Simulation summary

Ta4TiC2N3 (P3m1, No. 156) / r2SCAN / mass per unit volume: 12.78 g/cc / nearest-neighbor distance averaged over all atoms: 2.212 Å / a: 2.976 Å / c: 14.19 Å / average distance from the Ti site to its 6 nearest neighbors: 2.218 Å
Mg4NiRh (P2/m, No. 10) / r2SCAN / mass per unit volume: 4.280 g/cc / nearest-neighbor distance averaged over all atoms: 2.642 Å / average distance d_avg from Rh to the 8 nearest atoms: 2.644 Å / average distance d_avg from Ni to the 8 nearest atoms: 2.644 Å
Li2SiN2 (I4/mmm, No. 139) / PBEsol / mass per unit volume: 1.704 g/cc / nearest-neighbor distance averaged over all atoms: 1.785 Å / a: 3.668 Å / c: 10.14 Å / average distance from the Si site to its 2 nearest neighbors: 1.604 Å
K2YBiTe4 (P2/m) / r2SCAN / mass per unit volume: 5.036 g/cc / nearest-neighbor distance averaged over all atoms: 3.225 Å / a: 7.885 Å / b: 4.529 Å / c: 8.589 Å / lattice parameter β (conventional cell): 107.6 deg
CaZn3Se4 (R3m, No. 160) / HSE06 / mass per unit volume: 4.442 g/cc / nearest-neighbor distance averaged over all atoms: 2.502 Å / a: 4.134 Å / c: 41.83 Å / average distance from the Ca site to its 4 nearest neighbors: 2.764 Å
In2ScTi5Ag4 (I4/mmm, No. 139) / r2SCAN / mass per unit volume: 7.159 g/cc / nearest-neighbor distance averaged over all atoms: 2.911 Å / a: 4.169 Å / c: 25.23 Å / average distance d_avg from Sc to the 8 nearest atoms: 2.954 Å / average distance d_avg from Ti to the 8 nearest atoms: 2.927 Å
HfNiBi (F-43m, No. 216), under biaxial strain of -3% in the (110) plane / r2SCAN / mass per unit volume: 12.67 g/cc / nearest-neighbor distance averaged over all atoms: 2.620 Å / shortest Ni–neighbor distance in the first coordination shell: 2.620 Å / maximum first-shell bond length around nickel: 2.720 Å / εzz (z normal to the (110) plane): 3.575 %
Mo2SSe2Te (P3m1, No. 156) / r²SCAN+rVV10 / mass per unit volume: 6.779 g/cc / nearest-neighbor distance averaged over all atoms: 2.534 Å / a: 3.312 Å / c: 13.14 Å / first-shell ⟨d⟩ at the Mo site: 2.498 Å
Ta2RuAl (Immm, No. 71) / r2SCAN / mass per unit volume: 12.79 g/cc / nearest-neighbor distance averaged over all atoms: 2.685 Å / a: 3.201 Å / b: 4.383 Å / c: 9.068 Å / average distance from the Ta site to its 14 nearest neighbors: 2.930 Å
SrLaAu2P2 (P-3m1) / r2SCAN / mass per unit volume: 8.265 g/cc / nearest-neighbor distance averaged over all atoms: 2.737 Å / a: 4.296 Å / c: 8.579 Å / average distance from the Au site to its 3 nearest neighbors: 2.482 Å
FrCs4HBr4 (I4/m) / r2SCAN / mass per unit volume: 3.808 g/cc / nearest-neighbor distance averaged over all atoms: 3.492 Å / a: 11.39 Å / c: 7.228 Å / average distance d_avg from Fr to the 6 nearest atoms: 3.629 Å / average distance d_avg from Cs to the 6 nearest atoms: 3.606 Å
Mo3IrPt2 (P4/mmm, No. 123) / r2SCAN / mass per unit volume: 16.03 g/cc / nearest-neighbor distance averaged over all atoms: 2.722 Å / a: 2.722 Å / c: 12.16 Å / average distance from the Mo site to its 12 nearest neighbors: 2.772 Å
Pb2HfSnO6 (R3) / r2SCAN / mass per unit volume: 7.684 g/cc / nearest-neighbor distance averaged over all atoms: 2.111 Å / a: 5.464 Å / average distance from the Sn site to its 6 nearest neighbors: 2.070 Å
SrAu2Zn (R-3m) / r2SCAN / mass per unit volume: 9.698 g/cc / nearest-neighbor distance averaged over all atoms: 2.826 Å / a: 4.526 Å / average distance from the Au site to its 7 nearest neighbors: 2.852 Å
CaLa2Ga (P4mm, No. 99) / r2SCAN / mass per unit volume: 4.929 g/cc / nearest-neighbor distance averaged over all atoms: 3.298 Å / a: 3.644 Å / c: 9.834 Å / average distance from the Ga site to its 8 nearest neighbors: 3.190 Å
ZnSiAsP (I212121) / r2SCAN / mass per unit volume: 4.109 g/cc / nearest-neighbor distance averaged over all atoms: 2.318 Å / a: 5.468 Å / b: 5.506 Å / c: 10.70 Å / average distance d_avg from P to the 4 nearest atoms: 2.325 Å